Simulation summary

* MnP-type ZrTe, r2SCAN structure, axes b < c < a: r2SCAN + Boltzmann transport with a constant mean free path (remark: this method missed its lab check) effective carrier density derived from the magnitude of the averaged Hall coefficient at 295 K 0.543 ×10²² cm⁻³, Hall mobility per nm of mean free path at 295 K 2.77 cm²/Vs
* strontium platinum arsenide (SrPtAs) [#194], r2SCAN structure: HSE06 + Boltzmann transport with a constant mean free path (remark: the same calculation in r2SCAN missed its lab check; so anisotropic that a polycrystal's value can lie far from the mean) effective carrier density derived from the magnitude of the averaged Hall coefficient at 295 K 1.11 ×10²² cm⁻³, Hall mobility per nm of mean free path at 295 K 3.62 cm²/Vs
* rhodium silicide (Rh5Si3) [#55], r2SCAN structure, axes c < a < b: r2SCAN with spin–orbit coupling + Boltzmann transport with a constant mean free path (remark: the same calculation in r2SCAN missed its lab check) effective carrier density derived from the magnitude of the averaged Hall coefficient at 295 K 2.65 ×10²² cm⁻³, Hall mobility per nm of mean free path at 295 K 1.16 cm²/Vs
* SrHg2In2 [I4/mmm], r2SCAN structure: LAK + Boltzmann transport with a constant mean free path (remark: the same calculation in r2SCAN missed its lab check) effective carrier density derived from the magnitude of the averaged Hall coefficient at 295 K 2.91 ×10²² cm⁻³, Hall mobility per nm of mean free path at 295 K 1.42 cm²/Vs
* Au2Pb [Fd-3m], r2SCAN structure: HSE06 + Boltzmann transport with a constant mean free path (remark: the same calculation in r2SCAN missed its lab check) effective carrier density derived from the magnitude of the averaged Hall coefficient at 295 K 0.462 ×10²² cm⁻³, Hall mobility per nm of mean free path at 295 K 4.78 cm²/Vs
* LuAuAl intermetallic [#189], r2SCAN structure: r2SCAN + Boltzmann transport with a constant mean free path (remark: this method missed its lab check; so anisotropic that a polycrystal's value can lie far from the mean) effective carrier density derived from the magnitude of the averaged Hall coefficient at 295 K 1.39 ×10²² cm⁻³, Hall mobility per nm of mean free path at 295 K 2.75 cm²/Vs
* NaCl-type YTe, r2SCAN structure: HSE06 + Boltzmann transport with a constant mean free path (remark: the same calculation in r2SCAN missed its lab check; without dispersion, so weakly bound layers or chains may lie too far apart; the lattice has imaginary phonons at 295 K in one or more functionals) effective carrier density derived from the magnitude of the averaged Hall coefficient at 295 K 2.13 ×10²² cm⁻³, Hall mobility per nm of mean free path at 295 K 2.42 cm²/Vs
* indium sulfide (In3S4) [#227], r2SCAN structure: r2SCAN + Boltzmann transport with a constant mean free path (remark: this method missed its lab check) effective carrier density derived from the magnitude of the averaged Hall coefficient at 295 K 0.697 ×10²² cm⁻³, Hall mobility per nm of mean free path at 295 K 3.76 cm²/Vs
* Ir2ZnB2 [I4/mmm], r2SCAN structure: HSE06 + Boltzmann transport with a constant mean free path (remark: the same calculation in r2SCAN missed its lab check; so anisotropic that a polycrystal's value can lie far from the mean) effective carrier density derived from the magnitude of the averaged Hall coefficient at 295 K 0.214 ×10²² cm⁻³, Hall mobility per nm of mean free path at 295 K 6.59 cm²/Vs
* Ca3Ga5 intermetallic [#63], r2SCAN structure, axes a < b < c: r2SCAN + Boltzmann transport with a constant mean free path (remark: this method missed its lab check; so anisotropic that a polycrystal's value can lie far from the mean) effective carrier density derived from the magnitude of the averaged Hall coefficient at 295 K 1.38 ×10²² cm⁻³, Hall mobility per nm of mean free path at 295 K 1.41 cm²/Vs
* lanthanum platinum germanide (LaPtGe) [#109], r2SCAN structure: PBEsol + Boltzmann transport with a constant mean free path (remark: the same calculation in r2SCAN missed its lab check) effective carrier density derived from the magnitude of the averaged Hall coefficient at 295 K 2.99 ×10²² cm⁻³, Hall mobility per nm of mean free path at 295 K 0.937 cm²/Vs
* Sc3MgRu2 intermetallic [#123], r2SCAN structure: LAK + Boltzmann transport with a constant mean free path (remark: the same calculation in r2SCAN missed its lab check) effective carrier density derived from the magnitude of the averaged Hall coefficient at 295 K 1.99 ×10²² cm⁻³, Hall mobility per nm of mean free path at 295 K 2.47 cm²/Vs
* Nb2C [P-3m1], r2SCAN structure: PBEsol + Boltzmann transport with a constant mean free path (remark: the same calculation in r2SCAN missed its lab check; the lattice has imaginary phonons at 295 K in one or more functionals) effective carrier density derived from the magnitude of the averaged Hall coefficient at 295 K 1.12 ×10²² cm⁻³, Hall mobility per nm of mean free path at 295 K 2.76 cm²/Vs
* PuNi3-type YIr3, r2SCAN structure: HSE06 + Boltzmann transport with a constant mean free path (remark: the same calculation in r2SCAN missed its lab check) effective carrier density derived from the magnitude of the averaged Hall coefficient at 295 K 6.20 ×10²² cm⁻³, Hall mobility per nm of mean free path at 295 K 0.655 cm²/Vs
* Hf5NiSn3 intermetallic [#193], r2SCAN structure: r2SCAN + Boltzmann transport with a constant mean free path (remark: this method missed its lab check; the bands' parts of the mean Hall coefficient nearly cancel, so unequal scattering could change even its sign; so anisotropic that a polycrystal's value can lie far from the mean) effective carrier density derived from the magnitude of the averaged Hall coefficient at 295 K 11.3 ×10²² cm⁻³, Hall mobility per nm of mean free path at 295 K 0.327 cm²/Vs
* Zr9Ni11 [I4/m], r2SCAN structure: r2SCAN + Boltzmann transport with a constant mean free path (remark: this method missed its lab check; the bands' parts of the mean Hall coefficient nearly cancel, so unequal scattering could change even its sign) effective carrier density derived from the magnitude of the averaged Hall coefficient at 295 K 1.25 ×10²² cm⁻³, Hall mobility per nm of mean free path at 295 K 1.96 cm²/Vs